DFT results

## c-elemental silicon, substitutional In atom (In_Si), q = -1
DFT-PBEsol results
diagonal element of the isotropic on-site force-constant matrix of In: 10.5 eV/Å²

## diamond (carbon), substitutional In atom (In_C), q = -1
DFT-PBEsol results
remark: from a small supercell, whose images affect the defect strongly
diagonal element of the isotropic on-site force-constant matrix of In: 46.0 eV/Å²

## 4H-carborundum (P6_3mc), substitutional In impurity at the C site (In_C), 4H structure, defect on C_h with net charge +1 and 2 unpaired electrons
hybrid DFT (HSE06) results
remark: its small supercell probably lowers the symmetry; from a small supercell, whose images affect the defect strongly
on-site force constant of In along the softest direction: 16.4 eV/Å²
on-site force constant of In along the intermediate principal axis: 16.5 eV/Å²
largest eigenvalue of the on-site force-constant matrix of In: 24.6 eV/Å²

## alpha-beryllium monoxide, substitutional In impurity at the Be site (In_Be), q = +1
DFT-PBEsol results
remark: from a small supercell, whose images affect the defect strongly
on-site force constant of In along the softest direction: 26.7 eV/Å²
on-site force constant of In along the intermediate principal axis: 28.7 eV/Å²
largest eigenvalue of the on-site force-constant matrix of In: 28.7 eV/Å²

## BN (F-43m), In on B's site, neutral
DFT-PBEsol results
remark: from a small supercell, whose images affect the defect strongly
diagonal element of the isotropic on-site force-constant matrix of In: 39.9 eV/Å²

## beta-Si3N4 (P63/m), In on Si's site, charge -3, In relaxed off the site, like an interstitial beside a vacancy
hybrid DFT (HSE06) results
remark: its small supercell probably lowers the symmetry
on-site force constant of In along the softest direction: 7.1 eV/Å²
on-site force constant of In along the intermediate principal axis: 9.0 eV/Å²
largest eigenvalue of the on-site force-constant matrix of In: 18.8 eV/Å²

## zinc-blende GeSi, substitutional In impurity at the Si site (In_Si), ordered host, defect in charge state -1
DFT (r2SCAN) results
diagonal element of the isotropic on-site force-constant matrix of In: 10.8 eV/Å²

## wurtzite indium mononitride
hybrid DFT (HSE06) results
on-site force constant of In along the softest direction: 14.2 eV/Å²
on-site force constant of In along the intermediate principal axis: 15.1 eV/Å²
largest eigenvalue of the on-site force-constant matrix of In: 15.1 eV/Å²

## monoclinic hafnium(IV) oxide, substitutional In impurity at the Hf site (In_Hf), q = -1
DFT (r2SCAN) results
on-site force constant of In along the softest direction: 15.0 eV/Å²
on-site force constant of In along the intermediate principal axis: 17.9 eV/Å²
largest eigenvalue of the on-site force-constant matrix of In: 19.8 eV/Å²

## bixbyite diindium trioxide, In position, site symmetry S6
DFT-PBEsol results
on-site force constant of In along the softest direction: 9.8 eV/Å²
on-site force constant of In along the intermediate principal axis: 18.2 eV/Å²
largest eigenvalue of the on-site force-constant matrix of In: 18.2 eV/Å²

## gallium(III) antimonide-I, substitutional In impurity at the Ga site (In_Ga), zero net charge
DFT (r2SCAN) results
diagonal element of the isotropic on-site force-constant matrix of In: 8.0 eV/Å²

## sapphire (aluminum(III) oxide), substitutional In impurity at the Al site (In_Al), zero net charge
hybrid DFT (HSE06) results
on-site force constant of In along the softest direction: 20.9 eV/Å²
on-site force constant of In along the intermediate principal axis: 30.9 eV/Å²
largest eigenvalue of the on-site force-constant matrix of In: 30.9 eV/Å²